Crystal & Case & Theory & Remark & ²⁵Mg isotropic hyperfine coupling constant [MHz] & Anisotropic ²⁵Mg hyperfine coupling constant b (A∥ = a + 2b) [MHz] \\
\hline
MgO & complex of a substitutional F impurity at the O site and a substitutional Ti impurity at the Mg site, charge 0, spin 3/2, about Cs symmetry, nucleus: Mg with 5 O at 2.03 to 2.13 Å, 2.93 Å from the atom with the most spin, mean of 2 alike & HSE06 & the isotropic part lacks core polarization & -7.99 & -0.60 \\
c-BN & complex of a substitutional C impurity at the N site and a substitutional Mg impurity at the B site, charge -1, spin 1/2, about C3v symmetry, nucleus: Mg with 3 N at 1.83 Å and 1 C at 1.88 Å, part of the defect, 1.88 Å from the atom with the most spin & r²SCAN on HSE06 geometries & the isotropic part lacks core polarization & -33.6 & -7.08 \\
alpha-Al$_{2}$O$_{3}$ & complex of a substitutional Mg impurity at the Al site and a substitutional N impurity at the O site, charge +3, spin 1/2, about C1 symmetry, nucleus: Mg with 5 O at 1.89 to 2.16 Å and 1 N at 2.11 Å, part of the defect, 2.11 Å from the atom with the most spin & PBEsol on HSE06 geometries & the isotropic part lacks core polarization & 0.65 & -0.62 \\
m-HfO$_{2}$ & complex of a substitutional Mg impurity at the Hf site and a substitutional W impurity at the Hf site, charge +1, spin 1/2, about C1 symmetry, nucleus: Mg with 7 O at 2.01 to 2.41 Å, part of the defect, 2.16 Å from the atom with the most spin & DD-PBE0 on HSE06 geometries & this charge is never the stable one; the isotropic part lacks core polarization & 2.15 & -0.25 \\